Computed values

crystal & case & theory & remark & result \\
\hline
amorphous InGaZnO4 & O atom (neighbours Ga at 1.93 Å (which has 5 O), Zn at 2.15 Å (4 O), In at 2.23 Å (6 O), In at 2.23 Å (4 O); 2.47 Å from the defect) at an O vacancy (charge +2; the missing O was bonded to 1 In, 1 Ga and 1 Zn; nearest metals Ga at 2.1 Å, Zn at 2.1 Å, In at 2.5 Å, Ga at 3.0 Å and Zn at 3.4 Å) & LAK ΔSCF on r2SCAN geometries & not checked against measurements; a learned potential made the glass; without the cell's charged background, about 0.2 eV higher per unit of positive charge & XPS chemical shift ΔEb of the O 1s level relative to its mean in the defect-free film 0.40 eV \\
α-cristobalite SiO2(101) with 4.9 Q³ silanols/nm² & O atom (in Cl3HOW; bonded to H and W) of the adsorbed product of the step O-WCl4* + H2O → O-WCl3(OH)* + HCl (earlier: WCl5 binds at O-H and loses Cl as HCl), coverage 0.61 × 10¹⁴ cm⁻² & r2SCAN ΔSCF on r2SCAN+rVV10 geometries & not checked against measurements; the product may have lower forms; less sure, as electrons probably drifted into a level that the hole pulls down & oxygen 1s core-electron binding energy shift (ΔCEBE) from O bonded to 2 H in gaseous H2O -1.86 eV; final-state contribution to the O 1s core-level shift relative to O bonded to 2 H in gas-phase H2O -3.24 eV \\
hexagonal BN & defect pair of O substituting for N and a vacant B site, at the measured lattice, charge -2, atom: O with 2 B at 1.37 Å, part of the defect & PBEsol ΔSCF on r2SCAN geometries & such values missed their lab check & O 1s BE shift referenced to the oxygen-on-nitrogen defect with charge +1 -5.29 eV \\